| compound | symmetry | functional | volume [Å³/atom] |
|---|---|---|---|
| Ga5AlB2N8 | P3m1 | PBEsol | 9.9 |